Task: estimate the r2SCAN+rVV10 result for the reaction O-H* + Ru(acac)3 → O-Ru(acac)2* + Hacac (Ru(acac)3 = tris(acetylacetonato)ruthenium) on β-Si3N4(0001) with 6.0 OH and 6.0 NH per nm² (1.50 nm² cell) (remark: this method missed its lab check on barriers; a lower, reacted state exists; the saddle covers only part of the step; the slab has a lower form).
Answer: surface reaction barrier starting from the adsorbed state 1.03 eV

Q: What does PBEsol + non-self-consistent spin-orbit coupling on rescaled r2SCAN geometries give for a free-standing (111) nanofilm (thickness 0.67 nm) of iridium in Fm-3m (3 atomic layers thick, top surface covered by an ordered fluorine overlayer at 7.8 atoms nm⁻², T = 300 K, current ∥ [1-21]) (remark: not checked against measurements)?
A: The ballistic Landauer conductance per unit width at μ − EF = -0.2 eV is 13.4 G₀/nm, the ballistic Landauer conductance per unit width at μ − EF = -0.1 eV is 14.0 G₀/nm, the ballistic Landauer conductance per unit width at μ − EF = +0.1 eV is 14.1 G₀/nm and the ballistic Landauer conductance per unit width at μ − EF = +0.2 eV is 13.3 G₀/nm.

Task: estimate the r2SCAN result for Al replacing Ga in indium gallium zinc oxide in P2/m (cation-ordered structure, lowest-energy configuration for each charge state) (remark: not checked against measurements).
Answer: relaxation volume in charge state 0 -3.4 Å³, biaxial strain coefficient of the formation energy, (001) plane, tensile strain positive, charge state q = 0 24 meV/% and strain coefficient of the formation energy for uniaxial stress along [100], tension positive, charge state q = 0 7 meV/%

Q: What does HISS give for O-deficient site (V_O) with added S close to the a-Al2O3/a-In3GaZn2O8 interface (in the amorphous Al2O3, 0.4 Å away from interface 1) (remark: one site in one model; not checked against measurements)?
A: The E_bind of S (isolated-atom reference, positive = stable against loss of the atom), same charge +1 with and without the atom is 3.62 eV and the E_bind of S (isolated-atom reference, positive = stable against loss of the atom), same charge 0 with and without the atom is 5.20 eV.

Task: estimate the r2SCAN on r2SCAN+rVV10 geometries result for a surface Ru atom (bonded to 6 Al and 4 Ru, and to C and O of the adsorbate; 0.1 Å above the adsorbate-free surface's top heavy atom; one of 3 alike) beside intact adsorbed W(CO)6 on pristine RuAl(110) (surface concentration Γ = 1.00 nm⁻²) (remark: at best metastable, as a reacted form is lower).
Answer: Bader effective charge of ruthenium in the ground state -1.41 e, final-state Bader charge of Ru, including the core-hole charge -1.31 e and highest minus lowest initial-state Ru 3d5/2 core-level shift (CLS) among like atoms 0.12 eV

Q: What does r2SCAN+rVV10 give for a lone Mg atom on free-standing graphene with a triangular tetravacancy (central C and its three neighbours missing) singly H-terminated at its 6 rim sites (remark: this method missed its lab check)?
A: The adsorption energy at the most stable site, relative to the isolated atom (positive = bound) is 0.48 eV, the energy at the penetration transition state, referenced to the free atom is 0.53 eV, the relative energy of the deepest site (zero: Mg atom in its bulk) is 1.33 eV, the ETS for penetration vs. bulk Mg is 2.34 eV, the energy of the most strongly bound site measured from the adatom state on the pristine sheet is -0.34 eV and the relative energy of the pass-through transition state (zero: adatom on pristine sheet) is 0.67 eV.

Task: estimate the r2SCAN on r2SCAN+rVV10 geometries result for a surface Si atom (bonded to 3 Si, and to F of the adsorbate; 0.3 Å below the adsorbate-free surface's top heavy atom; one of 3 alike) beside reacted SF6 (split into F3S (on Si) and 3 × F (on Si)) on clean Si(100)-p(2×2) with buckled dimers (surface concentration Γ = 0.85 nm⁻²) (remark: other products may be lower).
Answer: Bader effective charge of silicon in the ground state 0.84 e, final-state Bader charge of Si, including the core-hole charge -0.23 e and highest minus lowest initial-state Si 2p3/2 core-level shift (CLS) among like atoms 0.15 eV

Q: What does CCSD(T)//ωB97X-D3(BJ) give for the gas-phase dissociative electron attachment e⁻ + SO(OH)2 → S(OH)2⁻ + O (parent molecule: sulfurous acid) (remark: not checked against measurements)?
A: The 0 K thermochemical threshold energy is 4.87 eV.

Task: estimate the DD-PBE0 on HSE06 geometries result for Cl replacing C in 4H-carborundum (4H polytype, charge 0, spin 1/2, on the hexagonal site of C, about Cs symmetry, nucleus: Si with 4 C at 1.89 to 1.90 Å and 1 Si at 2.64 Å, 2.64 Å from the atom with the most spin) (remark: the isotropic part lacks core polarization).
Answer: isotropic HFCC of ²⁹Si -25.4 MHz and ²⁹Si anisotropic HFCC A_aniso (A∥ = A_iso + 2A_aniso) -1.16 MHz

Task: estimate the harmonic transition-state theory on RPBE//rev-vdW-DF2 result for the reaction C2* → 2 C* on Mo(110) precovered with 10.7 O per nm² (periodic surface cell of 1.12 square nanometres) (remark: the layer has a lower arrangement that the search missed; the layer rearranges into a higher form than its reference, and a lower one may exist).
Answer: common logarithm of the rate constant of the back reaction in s⁻¹ per site, at 300 °C and unit coverages -7.0

Task: estimate the ωB97X-D3(BJ) result for gaseous CrO2F⁺ (singlet, cation of: fluorodioxochromium).
Answer: net Hirshfeld charge on the Cr atom 1.24 e, partial charge per O atom (Hirshfeld) -0.07 e and net Hirshfeld charge on the F atom -0.11 e

Q: What does HSE06 give for a defect pair of As replacing Si and B replacing Si in α-quartz silicon(IV) oxide (charge -1, spin 1/2, about C1 symmetry, nucleus: As with 4 O at 1.75 to 1.89 Å, part of the defect and with the most spin) (remark: this charge is never the stable one)?
A: The quadrupole coupling constant e²qQ/h of ⁷⁵As is 82.6 MHz, the EFG asymmetry (Vxx − Vyy)/Vzz is 0.68, the local spin population from Voronoi analysis is 0.369 electrons, the PAW-sphere s spin population of the atom is 0.150 electrons, the atomic p spin population ρp (PAW sphere) is 0.080 electrons and the d contribution to the site's PAW-sphere spin magnetisation is 0.019 electrons.

Task: estimate the DD-PBE0 on HSE06 geometries result for N on O's site next to a vacancy of O in HfO2 in Pca21 (charge 0, spin 1/2, on the O site with 3 Hf at a mean 2.10 Å and the O site with 4 Hf at a mean 2.18 Å, about C1 symmetry, nucleus: N with 4 Hf at 2.07 to 2.21 Å, part of the defect, 4.47 Å from the atom with the most spin) (remark: the electron may be partly the host's own).
Answer: a_iso(¹⁴N) 4.48 MHz, ¹⁴N anisotropic hyperfine constant b (A∥ = a + 2b) 1.93 MHz and local spin population from Voronoi analysis 0.063 electrons

Task: estimate the B2GP-PLYP-D3(BJ)//ωB97X-D3(BJ) result for the gas-phase dissociation Hf(NEtMe)2 → Hf(NEtMe) + NEtMe (remark: not checked against measurements).
Answer: bond dissociation energy D_0 3.95 eV

Q: What does r2SCAN+rVV10//rev-vdW-DF2 give for the CH4 adsorbate on a Si/Ti-terminated (131) slab of C54-type TiSi2 (bulk axes a < b < c) (remark: the same calculation in rev-vdW-DF2 missed its lab check on binding energies)?
A: The harmonic Gibbs free energy of adsorption at 10 Pa and 200 °C is 0.46 eV, the harmonic Gibbs free energy of adsorption at 10 Pa and 300 °C is 0.65 eV and the harmonic Gibbs free energy of adsorption at 10 Pa and 400 °C is 0.84 eV.

Q: What does r2SCAN+rVV10 give for 2-atom Mg cluster on the Cu(111) surface (minimum-energy surface-parallel geometry)?
A: The d_min(Mg-Mg) in the cluster is 3.21 angstrom, the minimum distance to surface Cu atoms is 2.55 angstrom, the Q_Bader of the cluster is 2.03 e, the ms of the cluster (Hirshfeld, net) is 0.0 μB and the adhesion energy relative to the free cluster frozen in its supported geometry (positive = bound) is 3.83 eV.

Task: estimate the PBE0-D3(BJ)//ωB97X-D3(BJ) result for the gas-phase dissociation HfCl2(NEtMe) → HfCl2 + NEtMe (remark: not checked against measurements).
Answer: bond dissociation energy D_0 4.07 eV

Task: estimate the r2SCAN result for Os replacing Al in aluminium nitride (lowest-energy configuration for each charge state) (remark: not checked against measurements).
Answer: relaxation volume in charge state -1 with the Fermi level at the valence band maximum 6.3 Å³, charge-state -1 relaxation volume, Fermi level pinned to the conduction band edge -0.5 Å³, biaxial strain coefficient of the formation energy ((001) plane, tensile strain positive) in charge state -1, Fermi energy at the valence-band maximum -351 meV/% and formation energy strain slope, uniaxial tension ∥ [100], q = -1, EF − E_VBM = 0 -125 meV/%

Q: What does scalar-relativistic MP2 give for an isolated pair of neutral Kr and Cd atoms (lowest electronic state found, head-on collision, by centre-of-mass energy) (remark: not checked against measurements)?
A: The distance of closest approach at 1 eV is 2.546 angstrom, the distance of closest approach at 3 eV is 2.173 angstrom, the distance of closest approach at 10 eV is 1.793 angstrom, the distance of closest approach at 30 eV is 1.480 angstrom, the distance of closest approach at 100 eV is 1.165 angstrom and the distance of closest approach at 300 eV is 0.918 angstrom.

Task: estimate the PBEsol on rescaled r2SCAN geometries result for a free-standing (11-20) nanofilm (thickness 1.35 nm) of elemental ruthenium in P63/mmc (10-layer slab) (remark: this method missed its lab check on elements' work functions).
Answer: work function 4.54 eV

Task: estimate the HSE06 ΔSCF on r2SCAN+rVV10 geometries result for an F atom (bonded to Al of the surface; F-surface Al 1.66 Å) of reacted MoF6 (split into F4Mo (on Al and O) and 2 × F (on Al)) on clean (0001) face of Al2O3 in the alpha phase (surface concentration Γ = 0.73 nm⁻²) (remark: its lab check passed, but had no case like this; other products may be lower).
Answer: fluorine 1s ionisation energy referred to the adsorbate-free surface's vacuum level after calibration against a single measured line 688.79 eV

Q: What does r2SCAN give for Si substituting for Ir at the metastable form of the coincidence interface of IrAl(110) with O-terminated α-quartz SiO2(0001) (A = 1.27 nm² per solute, coincidence lattice of 10:6 surface meshes, azimuthal rotation 0°, SiO2 strained by 1.4% and -0.6%) (remark: not checked against measurements; an idealized interface, with no sites tried inside the SiO2; the partner has distorted; the clean interface may be only metastable; the host has moments that may be an artifact; the fracture surfaces are metastable; the conductor would break within itself first; the bare oxygen-rich face may have a lower form)?
A: The energy to move a solute from a substitutional site in bulk IrAl to the IrAl fracture surface (negative if bound) is -5.79 eV.

Q: What does r2SCAN give for a-In-Ga-O with an In:Ga atomic ratio of 1:2 (remark: a learned potential made the glass)?
A: The mean q_Bader(In) is 1.97 e, the mean q_Bader(Ga) is 1.96 e and the mean q_Bader(O) is -1.31 e.

Q: What does r2SCAN+rVV10 give for MoO2Br2 adsorbed on Cu2O(100) with 5.6 bridging OH per nm² (a model of copper's native oxide) (1.43 nm² cell) (remark: not checked against measurements; an electron probably moves on adsorption)?
A: The molecular E_ads, negative for exothermic adsorption is -1.49 eV.

Task: estimate the r2SCAN+rVV10//rev-vdW-DF2 result for hafnium(IV) chloride in P2/c (remark: not checked against measurements; has imaginary modes).
Answer: heat of formation at 298 K from solid hafnium and Cl2 gas at 1 bar, with harmonic phonons -2.151 eV per atom

Q: What does HSE06 give for Ni replacing Be in alpha-beryllium monoxide (remark: this method missed its lab check)?
A: The most positive stable charge state is 1 e and the lowest value of q among the stable charge states is -2 e.

Task: estimate the scalar-relativistic LDA result for an isolated pair of neutral Sc and Bi atoms (lowest electronic state found, classical scattering by the repulsive part of the potential, by centre-of-mass energy) (remark: not checked against measurements).
Answer: elastic momentum-transfer cross section Qm at 100 eV 5.05 Å², elastic momentum-transfer cross section Qm at 300 eV 3.08 Å², elastic momentum-transfer cross section Qm at 1000 eV 1.64 Å² and elastic momentum-transfer cross section Qm at 3000 eV 0.860 Å²

Q: What does rev-vdW-DF2//r2SCAN+rVV10 give for MgCp2 adsorbed on a free sheet of graphene (coverage 0.77 per nm², intact) (remark: not checked against measurements)?
A: The adsorption energy, defined as E(adsorbate/surface) − E(surface) − E(free adsorbate) is -0.44 eV.

Q: What does CCSD(T)//ωB97X-D3(BJ) give for the Ni⁺ + O2CH⁻ ion-pair channel in electron collisions with gas-phase Ni(O2CH) (remark: not checked against measurements)?
A: The 0 K thermochemical threshold energy is 8.43 eV.

Q: What does LC-ωPBE-D3(BJ)/SMD//B3LYP-D4 give for Ge–Si bond cleavage in GeH(OH)2-SiH3 (a cluster model of SiGe) by HF2⁻ in aqueous solution (microsolvated by 3 additional H2O, c(etchant) = 1 mol/L, direct path without an adduct) (remark: this method missed its lab check)?
A: The reactant-complex free energy at 25 °C, referenced to the free reactants is 22.7 kJ mol⁻¹, the Gibbs energy of the first transition state relative to the separated reactants (Ge-F forms, Ge-Si breaks and 2 H transfers, 25 °C) is 162.6 kJ/mol, the intermediate free energy referenced to the free reactants (bond broken, entering group bonded to the centre, 25 °C) is 148.8 kJ mol⁻¹, the TS2 free energy vs. free reactants (3 H transfers, 25 °C) is 146.6 kJ mol⁻¹ and the Gibbs energy ΔG of the post-reactive complex relative to the reactants at infinite separation (25 °C) is -16.1 kJ mol⁻¹.

Q: What does r2SCAN+rVV10 give for initially bare GaN(10-10), after replacing 1.0 N per nm² by 3 Cl each (0.99 nm² cell)?
A: The back bonds broken per computational cell is 0.0.

Task: estimate the TASK result for LiRhIn2 in Fm-3m (remark: not checked against measurements).
Answer: Fermi surface area (both spin channels included) 32.3 Å⁻², vF (Fermi-surface average) 10.7 ×10⁵ m/s and N(EF) 0.325 states/(eV atom)